Simulation summary

r²SCAN run on ScMo2 (P63/mmc) finished: logarithmic mean energy of the phonons that couple in r2SCAN = 15.2 meV, London penetration depth without defects in r2SCAN = 54 nm, coherence length without defects = 60 nm, spread of the superconducting gap over the Fermi surface in r2SCAN = 43 %, product of λ and the phonons' mean square energy in r2SCAN = 226 meV²